Calculations on Ra2SrS3 (space group Immm) with DFT (PBEsol) yield a lowest optical phonon at the zone centre (negative if imaginary) of 58.41 cm⁻¹, a mean electronic relative permittivity of 4.890 and a long-wavelength refractive index (mean over directions) of 2.211.